Task: estimate the PBEsol result for a neutral Hf vacancy (site 2 of 2) in Hf3ZrO8 (P-42m) (24-atom cell).
Answer: total magnetization of the cell 4 μ_B

Task: estimate the r2SCAN result for P substituting for S in defect chalcopyrite CdGa2S4 (I-4) (1 in 20).
Answer: total magnetization of the cell 1 μ_B and largest single-site spin moment (m_max) 0.378 μ_B

Task: estimate the PBEsol result for Cd substituting for In in InGaAlN3 (Imm2) (1 in 5).
Answer: total magnetization of the cell 0.912 μ_B and largest single-site spin moment (m_max) 0.141 μ_B

Q: What does PBE give for Pb_{In} in gallium indium oxide (GaInO3) (R3c, rhombohedral) (12.5% Pb doping) (remark: doubtful)?
A: The total magnetization of the cell is 0.926 μ_B.